CoNi3CuAl5 in P4mm was studied in SevenNet-0 (machine-learned potential), where its formation enthalpy equals -0.58 eV/atom.